DFT results

Q: What does r2SCAN give for a two-dimensional structure of TaTeSe (+2.4% uniaxial strain in its plane, at right angles to a shortest lattice vector)?
A: The lattice constant a is 3.559 Å, the lattice constant b is 6.342 Å, the mean nearest-neighbour distance is 2.667 Å, the z_max − z_min of the atomic positions is 3.789 Å, the smallest first-neighbour distance of tantalum is 2.596 Å and the maximum distance from Ta to its first-shell neighbors is 2.834 Å.

Q: What does SevenNet-0 (machine-learned potential) give for GeTiSe4 [Cmmm] (remark: without LO-TO splitting)?
A: The ω_max(Γ) is 261 1/cm.

Task: estimate the PBE result for ordered PbS0.75Te0.25 [Cm] (remark: doubtful).
Answer: me* 0.44 m₀

Task: estimate the PBEsol result for Co2Ni3Si10 [I4/mmm] (-3% biaxial strain in the (001) plane).
Answer: V/N 12.4 A^3/atom

Task: estimate the PBEsol result for ScTaO4 (scandium tantalate) [Cmc2_1] (+3% biaxial strain in the (001) plane).
Answer: maximum distance from Sc to its first-shell neighbors 2.615 Å and lattice strain Δd/d0 of the (001) planes -1.545 %

Q: What does PBE give for LaLuTa2O8 [P2] (on the lattice of YLuTa2O8)?
A: The mean nearest-neighbour distance is 1.981 Å and the mean distance between the lanthanum site and the 6 closest atoms is 2.388 Å.

Q: What does PBEsol give for Pb4MnS2Te3 [C2/m] (+2% biaxial strain in the (001) plane)?
A: The magnetic moment per atom is 0.50 μB/atom.

Q: What does PBEsol give for SrH2 [Pnma] (on the lattice of CaH2)?
A: The calculated smallest direct gap is 3.610 eV.